Computed values

Task: estimate the RPBE//rev-vdW-DF2 result for CH<sub>2</sub>C(C)CH* dissociation to CH<sub>2</sub>C(C)C* + H* at the (0001) surface of ruthenium (remark: not checked against measurements).
Answer: ΔE of reaction with adsorbates at infinite separation 0.33 eV